Formula	Symmetry	Functional	Average partial charge on iron by Bader partitioning [e]	Average partial charge on cobalt by Bader partitioning [e]	Average partial charge on iridium by Bader partitioning [e]
tetragonal Co2FeIr9	P4/mmm	r²SCAN	0.92	0.64	-0.25